Calculated properties

crystal & space group & case & method & remark & result & expt. \\
\hline
8H-ZnS & P6$_{3}$mc & (11$\bar{2}$0)-oriented surface, atoms: as cut & r2SCAN+rVV10 & - & semilocal ionisation energy 5.57 eV; semilocal electron affinity 2.85 eV & ZnS (cubic, F-43m): electron affinity 3.9 eV (298 K); ZnS (phase not stated): ionisation energy 7.5 eV \\
orthorhombic CuS & Cmcm & (100) surface & r2SCAN & - & adsorption energy of whole H2O in r2SCAN -0.53 eV & - \\
monoclinic K$_{3}$NdP$_{2}$O$_{8}$ & P2$_{1}$/m & - & r2SCAN & - & formation energy -2.81 eV per atom & - \\
La7Ti8VSb8O48 & P312 & (11-20) surface & r2SCAN & perhaps lowered by a distortion & surface energy 1.72 J/m² & - \\
rhombohedral Sc$_{4}$Sb$_{3}$Se & R$\bar{3}$m & (01$\bar{1}$8)-oriented surface & RPBE & - & adsorption energy of H by RPBE 0.43 eV & - \\
monoclinic Lu$_{12}$Sb$_{3}$PO$_{28}$ & C2/m & (201)-oriented surface & r2SCAN & - & surface energy 1.12 J/m² & - \\
tetragonal MnCd$_{4}$Te$_{5}$ & I$\bar{4}$ & - & r2SCAN & - & shear modulus 14 GPa; Young's modulus 37 GPa & - \\
rhombohedral Zn$_{2}$GeO$_{4}$ & - & - & r2SCAN & with most of the surface rearranged & elongation of the equilibrium shape 1.175; flatness of the equilibrium shape 1; share of the equilibrium shape on its main form of face 38 %; mean surface energy of the equilibrium shape 1.08 J/m²; formation energy of a 5 nm particle -1.631 eV per atom; sphericity of the equilibrium shape 0.94 & - \\
orthorhombic NiNbB$_{3}$ & Cmcm & - & r2SCAN & the magnetic order is undecided & net magnetic moment 0.04 μB per atom & - \\
triclinic CuGd$_{3}$O$_{6}$ & P$\bar{1}$ & (1$\bar{1}$0)-oriented surface & r2SCAN+U & - & surface energy 0.90 J/m² & - \\
tetragonal CrB & - & - & r2SCAN & the magnetic order is undecided & net magnetic moment 0.00 μB per atom & - \\
trigonal Zr$_{8}$O$_{2}$N & P$\bar{3}$m1 & (10$\bar{1}$0)-oriented surface & r2SCAN & - & work function 3.16 eV & - \\
hexagonal In$_{3}$Mg$_{13}$ & P$\bar{6}$m2 & - & r2SCAN & - & volume 22.3 Å³ per atom & - \\
tetragonal Cd$_{2}$HgMgS$_{4}$ & I$\bar{4}$2m & - & HSE06 & - & computed band gap 2.17 eV & - \\
monoclinic Al$_{2}$Ge$_{2}$O$_{7}$ & C2/c & - & r2SCAN+rVV10 & - & density 4.14 g/cm³; energy above competing phases 48 meV/atom; cohesive energy 5.75 eV/atom & - \\
tetragonal Na$_{4}$OI$_{2}$ & I4/mmm & - & r2SCAN & - & density 3.52 g/cm³; energy above competing phases -6 meV/atom; cohesive energy 2.84 eV/atom & - \\
LiNbO3-type TiZnO$_{3}$ & - & Na$_\text{Zn}$ center & the study of a defect (r2SCAN, against HSE06's band edges) & - & defect's formation energy in mid-gap, under the growth that favours it 0.17 eV & - \\
monoclinic Rb$_{2}$SHI & P2$_{1}$/m & Cl$_\text{S}$ center & the study of a defect in HSE06 (with r2SCAN+rVV10's lattice and size correction) & - & defect's acceptor level by HSE06, above the valence-band top 2.68 eV; defect's deepest level by HSE06, from the nearer band edge 1.85 eV; dopant donor level below the conduction-band bottom, by HSE06 1.85 eV & - \\
tetragonal TiZn$_{2}$O$_{4}$ & P4$_{3}$22 & - & the study of doping limits (r2SCAN, against HSE06's band edges) & - & n-type doping limit below the conduction-band bottom 0.48 eV; p-type doping limit above the valence-band top 1.96 eV & - \\
Sm2CoGa8 & P4/mmm & (001) surface & RPBE & on the SmGa side of (001), next to Ga and Sm & barrier to splitting adsorbed N2 in RPBE 2.55 eV; barrier to splitting gaseous N2 in RPBE 2.38 eV; transition-state energy for splitting N2 in RPBE 2.377 eV & - \\
triclinic Zr$_{7}$N$_{8}$ & P$\bar{1}$ & (1$\bar{1}$1)-oriented surface & r2SCAN & - & work function 2.47 eV & - \\
tetragonal SnAgK & I4/mmm & - & r2SCAN+rVV10 & - & density 4.87 g/cm³; energy above competing phases 57 meV/atom; cohesive energy 2.72 eV/atom; states at Fermi level 0.18 per eV per atom & - \\
tetragonal ordered Cd$_{0.75}$Zn$_{0.25}$Te & I$\bar{4}$2m & As$_\text{Te}$ center & the study of a defect (r2SCAN+rVV10, against HSE06's band edges) & - & defect's formation energy in mid-gap, under the growth that favours it 0.37 eV; defect's formation energy in mid-gap on its cheapest site, under the growth that favours it 0.37 eV & - \\
Hg8Cd3WTe8S4 & Cm & - & r2SCAN & - & formation energy -0.20 eV per atom & - \\